Calculated properties

Calculations on Al2Np (Fd-3m) with r²SCAN yield a formation energy of -0.4 eV per atom.
Calculations on BiPd2Ca6 (Immm) with r²SCAN yield a formation energy of -0.6 eV per atom.
Calculations on a random alloy of Y0.733Sr0.267Ge (Cmcm) with r²SCAN yield a formation energy of -0.8 eV per atom.
With r²SCAN, we obtain for a random solid solution of MgBi0.714Ta1.286O6 (P42/mnm) a formation energy of -2.5 eV per atom.
With r²SCAN+rVV10, we obtain for RhTaTe2 (P21/c) a formation energy of -0.5 eV per atom.
With r²SCAN+rVV10, we obtain for Al2P4S13 (P-1) a formation energy of -0.5 eV per atom.
Calculations on a random alloy of Ni2Ge0.5Fe0.5O4 (Fd-3m) with r²SCAN+U yield a formation energy of -1.5 eV per atom.
Calculations on a random solid solution of Fe0.5Ni1.5B (I4/mcm) with r²SCAN yield a formation energy of -0.2 eV per atom.
Calculations on a random alloy of DyCo0.25Ru0.75Si (Pnma) with r²SCAN yield a formation energy of -0.8 eV per atom.
Calculations on MAX-phase GaTi2N with r²SCAN yield a formation energy of -1.3 eV per atom.
With r²SCAN+U, we obtain for a random alloy of Sr3V1.75Ti0.25O7 (I4/mmm) a formation energy of -3.0 eV per atom.
Calculations on a random solid solution of Gd0.25La1.75O3 (P-3m1) with r²SCAN yield a formation energy of -3.7 eV per atom.